Q: What does HSE06 on r2SCAN geometries give for a Ga atom (bonded to 4 O; 3.45 Å from the defect) at an O vacancy (charge 0; the missing O was bonded to 1 In and 3 Zn; nearest metals In at 1.6 Å, Zn at 1.8 Å, Zn at 2.2 Å, Zn at 2.6 Å and In at 3.2 Å) in amorphous InGaZnO₄ (remark: such values missed their lab check; a learned potential made the glass)?
A: The ⁷¹Ga quadrupolar coupling constant C_Q is 18.7 MHz.